Calculated properties

Ba8Ag2Si (space group Cm); r2SCAN meta-GGA; EFG tensor eigenvalue Vzz for Ag -7.42 ×10²¹ V/m²; EFG asymmetry parameter η at the Ag site 0.65; EFG tensor eigenvalue Vzz for Si 0.94 ×10²¹ V/m²; EFG asymmetry parameter η at the Si site 0.52
Ba3Rh2Bi4 (space group C2/m); r2SCAN+rVV10; imaginary dielectric function ε2 (interband only) at 0.5 eV 35; imaginary dielectric function ε2 (interband only) at 0.75 eV 24; imaginary dielectric function ε2 (interband only) at 1 eV 24; imaginary dielectric function ε2 (interband only) at 1.25 eV 22; imaginary dielectric function ε2 (interband only) at 1.5 eV 19; imaginary dielectric function ε2 (interband only) at 2 eV 13
CaMg3Ga2 (space group C2/m); r2SCAN meta-GGA; density of states at the Fermi level 0.35 per eV per atom
Sr3Cr2NbO9 (space group P-3m1); r2SCAN+U; 3d-projected electron count per Cr site in the occupied bands 4.0; VBM-referenced center of mass of the occupied Cr 3d partial DOS -2.96 eV; 4d-projected electron count per Nb site in the occupied bands 2.6; VBM-referenced center of mass of the occupied Nb 4d partial DOS -4.75 eV; 2p-projected electron count per O site in the occupied bands 5.1; VBM-referenced center of mass of the occupied O 2p partial DOS -3.16 eV
Ba2YbCu4O8 (space group Cmmm); r2SCAN meta-GGA; net magnetization 0.0 μB/atom
ZrTiGe2Sb2 (space group P4mm); r2SCAN meta-GGA; ρλ product along the least favorable axis 55.1 ×10⁻¹⁶ Ω m²
Na3Bi(BO3)(PO4) (space group P21/m); r2SCAN meta-GGA; EFG tensor eigenvalue Vzz for Bi -43.0 ×10²¹ V/m²; EFG asymmetry parameter η at the Bi site 0.31; Bi quadrupolar coupling magnitude 439 MHz; highest pure quadrupole resonance frequency of bismuth 72.5 MHz; EFG tensor eigenvalue Vzz for B 3.05 ×10²¹ V/m²; EFG asymmetry parameter η at the B site 0.43
K2CaYbSb2 (space group P-4m2); r2SCAN+rVV10; calculated smallest direct band-gap energy Eg,dir 0.20 eV; calculated E_gap with SO coupling 0.00 eV
Gd2BiO2 (space group I4/mmm); HSE06 hybrid DFT; calculated bandgap energy 0.0 eV
C4H8Cl2NpO3 (space group C2/c); r2SCAN+rVV10; 2p-projected electron count per C site in the occupied bands 2.9; VBM-referenced center of mass of the occupied C 2p partial DOS -4.17 eV; 2p-projected electron count per O site in the occupied bands 4.2; VBM-referenced center of mass of the occupied O 2p partial DOS -3.47 eV; 3p-projected electron count per Cl site in the occupied bands 5.3; VBM-referenced center of mass of the occupied Cl 3p partial DOS -1.76 eV
K3Dy3PaS8 (space group R-3m); r2SCAN+rVV10 (remark: 4f levels left out); E_hull 21 meV/atom; crystal density 4.43 g/cm^3; net magnetic moment excluding 4f moments 0.00 μB per formula unit; heat of formation with spin-orbit effects included -2.119 eV/atom
LaMg4 (space group Immm); r2SCAN meta-GGA; density of states at the Fermi level 0.62 per eV per atom
(BCl3)(BI2Cl) (space group Pm); r2SCAN+rVV10 shifted to the HSE06 gap; energy at which direct absorption first reaches 1 per micrometre 4.44 eV; calculated absorption onset energy minus bandgap 0.50 eV; energy at which direct absorption first reaches 10 per micrometre 4.60 eV; 589 nm absorption coefficient due to k-conserving transitions 0.00 per μm; ideal solar conversion efficiency of a 0.5 micron thick PV cell without phonon-assisted absorption 0.0 %
Ba2Ag3Sn (space group Fmmm); r2SCAN meta-GGA; imaginary dielectric function ε2 (interband only) at 0.5 eV 33; imaginary dielectric function ε2 (interband only) at 0.75 eV 30; imaginary dielectric function ε2 (interband only) at 1 eV 25; imaginary dielectric function ε2 (interband only) at 1.25 eV 26; imaginary dielectric function ε2 (interband only) at 1.5 eV 20; imaginary dielectric function ε2 (interband only) at 2 eV 13
Ca2MgZn3In4 (space group P-4m2); r2SCAN meta-GGA; Re εr at 633 nm wavelength -5.4; imaginary part of the dielectric constant at a wavelength of 633 nm 24
V4GaSiC2 (space group P-6m2); r2SCAN meta-GGA; density of states at the Fermi level 0.41 per eV per atom